## MgMn(SeO$_4$)$_2$ in I-4m2, tetragonal, 300 K
r2SCAN+U results
ω at 50% κ$_{ph}$ accumulation: 81 cm⁻¹
ω at 90% κ$_{ph}$ accumulation: 266 cm⁻¹